Task: estimate the PBEsol result for V4Cr3 (Cm).
Answer: formation energy per atom -0.1 eV per atom

Q: What does r2SCAN give for orthorhombic ordered Cd$_{0.4}$Zn$_{0.6}$S$_{0.8}$Se$_{0.2}$ (Imm2)?
A: The formation energy per atom is -0.9 eV per atom.

Q: What does r²SCAN+D3(BJ)-ATM give for rhombohedral Li$_2$HfCl$_6$ (lithium hexachlorohafnate) (R-3)?
A: The formation energy per atom is -2.2 eV per atom.

Task: estimate the SevenNet-0+D3(BJ) (machine-learned potential) result for a two-dimensional crystal of monoclinic ordered In$_{0.5}$Ga$_{0.5}$S$_{0.75}$Se$_{0.25}$ (Cm) (1 monolayer).
Answer: formation energy per atom -0.6 eV per atom